Computed values

[r2SCAN] monoclinic Mo2V9(110) slab [C2/m, monoclinic], 7.9 Å film: work function = 4.09 eV
[HSE06] Ge3Se4 [C2/m], (010) surface, 9.3 Å film: theoretical band gap Eg = 0.00 eV
[HISS] tetragonal In2LaMgZn(100) slab [I-4m2, tetragonal], 4.5 Å film: D(E) averaged from about 0.2 eV below to about 0.2 eV above EF = 0.372 states/eV per atom
[HSE06] RaMn2O3 [C2/m], neutral O interstitial, 36-atom cell: largest atomic shift in the host crystal = 0.681 Å
[vdW-DF] rhombohedral Cl2GeY2 [R-3m, rhombohedral] (remark: doubtful: it includes the strain energy of another functional's geometry): ΔHf = -1.89 eV/atom
[r2SCAN+SOC] monoclinic MoSi4Ti(001) slab [C2/m, monoclinic], 14.1 Å film: work function = 4.36 eV
[MACE-MPA-0 (machine-learned potential)] monoclinic CdO4Zn [P21/c, monoclinic]: Hill shear modulus = 40.20 GPa, aggregate Young's modulus Y (VRH) = 109.0 GPa, highest Γ-point phonon frequency of the simulation cell = 750.1 cm⁻¹, energy of mixing ΔE_mix (reference states: ZnO2 and CdO2, both in space group Pa-3) = 20.25 meV/atom, νH = 0.356, aggregate compressional wave velocity VP = 5.566 km/s
[r2SCAN+rVV10] Mn2As2O7 [C2/m], (110) surface, 5.2 Å film (remark: not the ground state): electron affinity (EA) = 4.29 eV
[r2SCAN+rVV10] tetragonal Hf2NiTi(110) slab [P4/mmm, tetragonal], 11.0 Å film: D(E) averaged from about 0.2 eV below to about 0.2 eV above EF = 1.066 states/eV per atom
[r2SCAN] orthorhombic As4Ba4BiPd8Sb3 [Amm2, orthorhombic]: ΔHf = -0.84 eV/atom
[SCAN+rVV10] tetragonal Ge3Si6Sn [I-4m2, tetragonal], indium atom occupying a silicon lattice site (InSi) (next to 2 Ge and 2 Si), 1 in 30 (remark: doubtful: it includes the strain energy of another functional's geometry): substitutional energy = 0.76 eV
[HISS+SOC] HfNbO4 [P-421m], neutral Nb vacancy, 24-atom cell (remark: doubtful: a missing or small moment may come from starting with too little spin, or none): D(E) averaged from about 0.4 eV below to about 0.4 eV above EF = 0.238 states/eV per atom
[r2SCAN] orthorhombic CoHf3TaZr [Imm2, orthorhombic] (remark: doubtful): energy of mixing ΔE_mix (reference states: ZrHf4Co and ZrTa4Co, both in space group P4/mmm) = -40.70 meV/atom
[HISS] YAu2Ga2 [P4/nmm]: D(E) averaged from about 0.2 eV below to about 0.2 eV above EF = 0.367 states/eV per atom
[LDA] Ga4AlAs4Sb [R3m], (11-20) surface, 8.1 Å film: VBM depth below vacuum = 5.08 eV
[PBEsol] orthorhombic Hf3Se [Cmcm, orthorhombic], niobium atom occupying a hafnium lattice site (NbHf) (15-fold site), 1 in 18: substitutional energy = 0.74 eV
[PBEsol] HfVSn2O8 [Immm]: V/N = 11.7 Å^3/atom
[PBEsol] SiC [P3m1], Ir substituting for Si (site 5 of 5), 1 in 20 (remark: doubtful): net spin magnetic moment per cell = 0.500 μB, largest atomic spin magnetic moment = 0.164 μB
[N12] tetragonal CoHfSi2Zr [I-4m2, tetragonal]: V/N = 16.1 Å^3/atom
[r2SCAN] SrCuAs [P-6m2], (11-20) surface, 10.4 Å film: theoretical direct band gap = 0.335 eV
[r2SCAN] trigonal As2Sb2TiZr3 [P3m1, trigonal], hafnium atom occupying a zirconium lattice site (HfZr) (site 2 of 3), 1 in 12: D(E) averaged from about 0.4 eV below to about 0.4 eV above EF = 0.366 states/eV per atom
[PBEsol] Hf3Zr2CN4 [I4mm]: V/N = 11.7 Å^3/atom
[r2SCAN] MgSnP [P4/nmm]: ΔHf = -0.38 eV/atom
[PBEsol] La2ScAg [P4mm], (110) surface, 5.0 Å film: theoretical band gap Eg = 0.00 eV